DFT results

[GGA-PBEsol] Co_Al at the Σ3 (112)[11̄0] STGB in CsCl-type RuAl, 0.87 nm² per solute atom (remark: not checked against measurements): segregation energy from a substitutional site in bulk RuAl (negative if bound) (most stable site) = -0.55 eV